Calculated properties

LAK on r2SCAN geometries gives an O atom (bonded to 1 Ga and 2 Zn; 3.56 Å from the defect) at interstitial H (charge -1; as H on metal; nearest metals Zn at 1.6 Å, Zn at 1.8 Å, Zn at 3.3 Å, Ga at 3.4 Å and Ga at 3.7 Å) in reduced-density amorphous InGaZnO₄ (ρ = 5.24 g cm⁻³) (remark: such values missed their lab check; a learned potential made the glass; usually not the lowest form at this charge; the sign means little, as η is near 1) a quadrupole coupling C_Q of ¹⁷O of 3.75 MHz.